Simulation summary

When NSiTi2 (space group R-3m) ((11-20) biaxial strain, ε = +1.5%) is calculated with GGA-PBE, the density of states within about 0.2 eV of the Fermi energy is 0.664 states/eV per atom, the average electron speed at the Fermi level is 3.953 10⁵ m/s, the total energy per atom referenced to zero strain is 4.883 meV atom⁻¹ and the direction-averaged in-plane stress σ_ip (positive for tension) is 4.170 GPa.
When ZrN (space group P63/mmc) is calculated with WC, the density of states within about 0.2 eV of the Fermi energy is 0.347 states/eV per atom and the average electron speed at the Fermi level is 5.644 10⁵ m/s.
We ran r²SCAN on Al2AsGa2N3 (space group Cm) (-1.5% [001] uniaxial strain) and found that its density of states within about 0.2 eV of the Fermi energy is 0.034 states/eV per atom.
We ran PW91 on HfZrTi2N4 (space group Pmmm) (+2.4% biaxial strain in the (100) plane) and found that its density of states within about 0.2 eV of the Fermi energy is 0.418 states/eV per atom.
When AlGa (space group Cm) is calculated with LDA, the density of states within about 0.2 eV of the Fermi energy is 0.385 states/eV per atom.
When BiIn (space group F-43m) is calculated with GGA-PBEsol (remark: doubtful), the density of states within about 0.2 eV of the Fermi energy is 0.089 states/eV per atom.
We ran LDA on rock-salt YSe (space group Fm-3m) and found that its density of states within about 0.2 eV of the Fermi energy is 0.467 states/eV per atom and its average electron speed at the Fermi level is 8.938 10⁵ m/s.
When CsCl-type CuZr is calculated with LDA, the density of states within about 0.2 eV of the Fermi energy is 1.287 states/eV per atom and the average electron speed at the Fermi level is 3.227 10⁵ m/s.
When MoNTi (space group I-4m2) ((001) biaxial strain, ε = +0.8%) is calculated with LAK, the density of states within about 0.2 eV of the Fermi energy is 0.470 states/eV per atom.
When B2 WMo (space group Pm-3m) is calculated with GGA-PBE, the density of states within about 0.2 eV of the Fermi energy is 0.524 states/eV per atom, the average electron speed at the Fermi level is 6.207 10⁵ m/s and the ΔE relative to P21/m is -10.53 meV atom⁻¹.
We ran r²SCAN on Cu2CdSn (space group P-6m2) (+2.4% biaxial strain in the (11-20) plane) and found that its density of states within about 0.2 eV of the Fermi energy is 0.444 states/eV per atom and its average electron speed at the Fermi level is 9.805 10⁵ m/s.
We ran r2SCAN+rVV10 on O2SSnTi (space group P4/mmm) and found that its density of states within about 0.2 eV of the Fermi energy is 0.072 states/eV per atom.
We ran GGA-PBEsol on Au4InGa (space group C2) (on the lattice of Au4InSn) and found that its density of states within about 0.2 eV of the Fermi energy is 0.368 states/eV per atom.
We ran revPBE on Al2CoRu (space group I4/mmm) (+1% [100] uniaxial strain) (remark: doubtful) and found that its density of states within about 0.2 eV of the Fermi energy is 0.505 states/eV per atom.
We ran GGA-PBE on GePt4Si3 (space group Pm) (-2.4% [100] uniaxial strain) and found that its density of states within about 0.2 eV of the Fermi energy is 0.233 states/eV per atom, its total energy per atom referenced to zero strain is 5.122 meV atom⁻¹ and its uniaxial tensile stress (negative in compression) is -4.318 GPa.
We ran LDA on N2NbTa (space group Pmm2) (10 GPa) and found that its density of states within about 0.2 eV of the Fermi energy is 0.080 states/eV per atom.
When Hf2N3Zr2 (space group R3m) is calculated with r²SCAN, the density of states within about 0.2 eV of the Fermi energy is 0.569 states/eV per atom.
When MoN5W4 (space group Cm) is calculated with r²SCAN, the density of states within about 0.2 eV of the Fermi energy is 0.509 states/eV per atom.
We ran LDA on I2P2Sb2Sn (space group R3m) and found that its density of states within about 0.2 eV of the Fermi energy is 0.539 states/eV per atom.
We ran LDA on Ge2SiSn (space group P3m1) ((0001) biaxial strain, ε = +1%) and found that its density of states within about 0.2 eV of the Fermi energy is 0.057 states/eV per atom, its total energy per atom referenced to zero strain is 2.262 meV atom⁻¹ and its direction-averaged in-plane stress σ_ip (positive for tension) is 1.543 GPa.
When Al2LiNi (space group Fm-3m) (lattice parameters set to LiIrAl2 values) is calculated with WC, the density of states within about 0.2 eV of the Fermi energy is 0.261 states/eV per atom, the average electron speed at the Fermi level is 9.166 10⁵ m/s and the largest local magnetic moment (spin contribution) is 0.000 Bohr magnetons.
When Al5CuMoW (space group P4/mmm) (shear strain of +2.25% between the [110] and [001] directions) is calculated with LDA, the density of states within about 0.2 eV of the Fermi energy is 0.119 states/eV per atom.
We ran AM05 on Ti4Si3Ge (space group P2/m) (at 10 GPa) and found that its density of states within about 0.2 eV of the Fermi energy is 0.544 states/eV per atom.
When an ultrathin sheet of CuO2Sn (in-plane ε_xx = ε_yy = +0.75%) is calculated with LDA (remark: doubtful: the average over energy may be far from the value at the Fermi level itself, and can even change the other way), the density of states within about 0.2 eV of the Fermi energy is 0.242 states/eV per atom.